reaction Al(CH3)* → Al* + CH3* on Al-terminated γ-TiAl(110) | RPBE//rev-vdW-DF2 (remark: this method puts whole depositions too far uphill) | reaction energy for separately adsorbed reactants and products 1.13 eV
reaction TiCpCl2* + Al(CH3)2Cl2* → Ti(CH3)CpCl2* + Al(CH3)Cl2* on Al-terminated Al3Ti(110) | r2SCAN+rVV10//rev-vdW-DF2 (remark: this method puts whole depositions too far uphill; may include the slab's own magnetism) | reaction energy for separately adsorbed reactants and products 0.45 eV
the reaction ZnF* → Zn* + F* on Ru(0001) | r2SCAN+rVV10//rev-vdW-DF2 (remark: this method puts whole depositions too far uphill) | reaction energy for separately adsorbed reactants and products 0.11 eV
*Ta(CH3O)4 → *Ta(CH3O)3 + *CH3O on the Si-terminated (10-12) facet of TaSi2 | optB88-vdW//rev-vdW-DF2 (remark: this method puts whole depositions too far uphill; the surface itself rearranges) | reaction energy for separately adsorbed reactants and products -0.10 eV
a-Si3N4 with 4.3 NH2/nm² and 4.3 NH/nm², reaction N-H* + Ru(EtCp)2 → N-Ru(EtCp)* + EtCpH (Ru(EtCp)2 = bis(ethylcyclopentadienyl)ruthenium) at a full inhibitor layer of butyltrihydroxysilane (bound by Si(nBu)(OH)3 + NH2* → SiC4H11O3* + NH3; 3.4 per nm²), less one molecule per cell,, 1.16 nm² cell | optB88-vdW//r2SCAN+rVV10 (remark: not checked against measurements; its edge-sharing tetrahedra may be unusually reactive; one patch of a glass that a learned potential made; the reference layer relaxed to a lower form; the slab has a lower form) | reaction energy from the separated reactants to the adsorbed products 1.24 eV
loss of one O atom from adsorbed CH3O to the Al/Sc-terminated Al3Sc(111) surface, leaving CH3* and O* | rev-vdW-DF2 (remark: not checked against measurements) | reaction energy for separately adsorbed reactants and products -1.33 eV
*Al(N(CH3)2)2F → *Al(N(CH3)2)2 + *F on CoAl(110) (Al/Co termination) | r2SCAN+rVV10//rev-vdW-DF2 (remark: this method puts whole depositions too far uphill; the slab's lower magnetic state isn't used) | reaction energy for separately adsorbed reactants and products 0.83 eV
reaction Ni(tmeda)Cl2* + Si(CH3)3* → Ni(tmeda)Cl* + SiCl(CH3)3* on Ni(111), tmeda: tetramethylethylenediamine | optB88-vdW//rev-vdW-DF2 (remark: this method puts whole depositions too far uphill) | reaction energy for separately adsorbed reactants and products -0.45 eV